1. Al2 Ga1 P3 [P3m1, trigonal]: TASK theoretical band gap 2.45 eV
2. Hf3 O1 Zr1 [Pm-3m, cubic]: GGA-PBEsol heat of formation -1.13 eV per atom
3. Tl2SBr5Cl [I4mm]: PET-OMAD-S (machine-learned potential) heat of formation -0.52 eV per atom
4. Bi1 Mg2 N3 [Cmc2<sub>1</sub>, orthorhombic]: AM05 (remark: doubtful) mean electronic dielectric constant ε<sub>∞</sub> 8.221, long-wavelength refractive index n<sub>∞</sub> averaged over polarisation directions 2.867
5. In1 Sb1 Te4 [C2/m, monoclinic]: HSE N(E) within ~0.2 eV of E<sub>F</sub> 0.478 states/eV per atom
6. Pb4Sn2S2Te3Se [C2]: r²SCAN Se–neighbour distance averaged over the 6 closest atoms 3.137 angstrom, Te–neighbour distance averaged over the 6 closest atoms 3.219 angstrom
7. InScAl6N8 [P3m1]: GGA-PBEsol CBM effective mass 0.46 m₀
8. I3 K1 Sr1 [Cmcm, orthorhombic]: r²SCAN frequency of the lowest Γ-point optical mode (negative values denote imaginary frequencies) 21.56 cm⁻¹, mean electronic dielectric constant ε<sub>∞</sub> 3.166, long-wavelength refractive index n<sub>∞</sub> averaged over polarisation directions 1.779
9. Be3 Hg1 S3 Se1 [R3m, rhombohedral], uniaxial strain ε = -1% along [11-20]: vdW-DF2 theoretical band gap 0.76 eV
10. HfTi3Ga4Sb4 [I4mm]: HISS N(E) within ~0.4 eV of E<sub>F</sub> 0.517 states/eV per atom
11. VPd [P4/mmm]: GGA-PBEsol (remark: without LO-TO splitting) maximum zone-center phonon frequency (no LO-TO splitting) 239 cm⁻¹
12. In7 N3 Sb4 [R3, rhombohedral]: PET-OMAD-S (machine-learned potential) V/N 24.2 Å^3/atom